Calculated properties

ScNiZn₃ [Pm3̄m, no. 221] / r²SCAN / interband imaginary permittivity ε″ at 0.5 eV: 124 / interband imaginary permittivity ε″ at 0.75 eV: 51 / interband imaginary permittivity ε″ at 1 eV: 42 / interband imaginary permittivity ε″ at 1.25 eV: 38 / interband imaginary permittivity ε″ at 1.5 eV: 24 / interband imaginary permittivity ε″ at 2 eV: 13
Mo₄Mn₃ [P6/mmm, no. 191] / r²SCAN / interband imaginary permittivity ε″ at 0.5 eV: 121 / interband imaginary permittivity ε″ at 0.75 eV: 82 / interband imaginary permittivity ε″ at 1 eV: 70 / interband imaginary permittivity ε″ at 1.25 eV: 56 / interband imaginary permittivity ε″ at 1.5 eV: 43 / interband imaginary permittivity ε″ at 2 eV: 32
Sr₃Pd₂Au₂Ge₄ [Immm, no. 71] / r²SCAN / interband imaginary permittivity ε″ at 3 eV: 7.5 / interband imaginary permittivity ε″ at 5 eV: 6.0
Ta₄MoRh [P4/mmm, no. 123] / r²SCAN / interband imaginary permittivity ε″ at 3 eV: 18 / interband imaginary permittivity ε″ at 5 eV: 14